At the LDA level, Pb4STe2Se [C2/m] (remark: doubtful: it includes the strain energy of another functional's geometry) shows an alloy formation enthalpy from the R-3m parent compounds Pb4SSe3 and Pb4STe3 of 2.479 meV/atom.